{"formula": "TiRuV4W2O20", "sg": "Pm", "case": "+2.4% uniaxial strain along [001]", "xc": "PBE", "volume [Å³/atom]": 16.1}